First-principles data

DFT (PBEsol) predicts that CaWSeO3 (space group P1, #1) (remark: doubtful: the cell and its end members may not have kept one structure) has an energy of mixing from CaWO4 and CaWSe4 in the I41/a structure of 101.2 meV/atom.